- Co1 Cu2 O2 Pb2 S2 (I4/mmm): HSE06 hybrid DFT largest on-site spin moment 2.443 μ_B